Computed values

r2SCAN run on hexagonal diamond silicon, Te_{Si}, sublattice concentration 1/72 finished: a-axis length = 3.855 Å, c-axis lattice parameter = 6.321 Å, average distance from the dopant site to its 4 nearest neighbors = 2.641 Å, change in cell volume per atom = 0.775 %
GAM run on monoclinic Fe₃Pt₂Ni in C2/m finished: DOS within ~0.2 eV of E_F = 0.704 states/eV per atom, spin polarisation in the vicinity of the Fermi level = -59.66 %, maximum local spin moment = 2.995 Bohr magnetons
HSE12s run on Mg2HgZnSe4 in I-4 finished: volume per atom = 26.0 Å³ per atom
HSE06 run on YGeS in P4/nmm, (101) surface, 17.2 Å film (remark: doubtful: it includes the strain energy of another functional's geometry) finished: surface energy = 0.79 J/m²
r2SCAN run on hexagonal MgScGa (101̄0) surface in P6₃/mmc, d_slab = 12.3 Å (remark: doubtful) finished: DOS within ~0.2 eV of E_F = 0.785 states/eV per atom
PET-OMat-S (machine-learned potential) run on rhombohedral MgBiO₃ in R3, Na_{Mg} (site 2 of 2), sublattice concentration 1/8 finished: substitutional energy = 3.08 eV
HSE06 run on tetragonal PbTiO3 in P4mm, Cr substituting for Ti, 1 in 8 (remark: doubtful: it includes the strain energy of another functional's geometry) finished: substitutional energy = 4.75 eV
r2SCAN run on MnGa in R-3m finished: formation energy per atom = -0.15 eV per atom
HISS run on La2Sn2O7 in Fd-3m, Pr substituting for La, 1 in 8 finished: calculated HOMO-LUMO gap = 4.833 eV, total spin moment per cell = 2 Bohr magnetons, maximum local spin moment = 1.890 Bohr magnetons
LDA run on cubic CsKSiF₆ in F4̄3m finished: formation energy per atom = -3.37 eV per atom
HSE06 run on monoclinic Au₅Zn₂Al₂ (110) surface in C2/m, d_slab = 8.2 Å finished: work function Φ = 4.53 eV
PBEsol run on trigonal MgPb₂Se₃ (101̄0) surface in P3̄m1, d_slab = 3.6 Å finished: ionisation energy = 4.73 eV
r2SCAN run on monoclinic Sc₆Zr₂O (100) surface in C2/m, d_slab = 17.4 Å finished: work function Φ = 3.38 eV
r2SCAN run on D024 TiPt₃, La_{Ti} (site 2 of 2), sublattice concentration 1/8 finished: DOS within ~0.4 eV of E_F = 0.444 states/eV per atom
HSE06 run on trigonal lithium hexafluorozirconate (112̄0) surface, d_slab = 10.0 Å finished: nearest-neighbor distance averaged over all atoms = 1.938 Å, z_max − z_min of the slab's atomic positions = 8.889 Å, minimum distance between any two atoms = 1.892 Å
BEEF-vdW run on tetragonal LaZnRhGe₂ (100) surface in I4̄m2, d_slab = 8.3 Å finished: DOS within ~0.2 eV of E_F = 0.595 states/eV per atom
HSE06 run on monoclinic KO₃I in P2₁/m finished: calculated bandgap = 4.05 eV; vs measured: KO3I (P1): optical gap = 4.02 eV (single crystal, 298 K, optical absorption edge)
r2SCAN run on rhombohedral PtCu₃ in R3̄m finished: DOS within ~0.2 eV of E_F = 0.339 states/eV per atom
HSE06+D3(BJ) run on monoclinic ordered NbSnTe₂.₅S₀.₅Se in Cm (remark: doubtful: it includes the strain energy of another functional's geometry) finished: formation energy per atom = -0.39 eV per atom
r2SCAN run on monoclinic ordered Pt₂Ge₀.₂Si₀.₈ in C2/m, Cu_{Pt} (next to 1 Ge, 6 Pt and 3 Si), doped with 10% copper finished: a-axis length = 20.55 Å, b lattice parameter = 5.557 Å, c-axis lattice parameter = 4.107 Å, average distance from the dopant site to its 10 nearest neighbors = 2.700 Å, change in cell volume per atom = -0.873 %
MS-PBEl run on cubic Pd₂AgSn in Fm3̄m, Ni_{Pd}, doped with 25% nickel finished: DOS within ~0.4 eV of E_F = 0.457 states/eV per atom
PBEsol run on trigonal ScZrSi in P31m, Ge_{Si} (next to 6 Sc and 3 Zr), sublattice concentration 1/18 finished: DOS within ~0.4 eV of E_F = 1.074 states/eV per atom
evGW0@r²SCAN run on tetragonal NaLiSeO₄ in I4̄, N_{O}, doped with 25% nitrogen finished: calculated maximum bandgap in the neighbourhood of the Fermi energy = 4.771 eV, calculated HOMO-LUMO gap = 4.771 eV
r2SCAN run on hexagonal Sc₃CoIn₃Ge₂ (101̄0) surface in P6̄2m, d_slab = 6.1 Å finished: work function Φ = 3.86 eV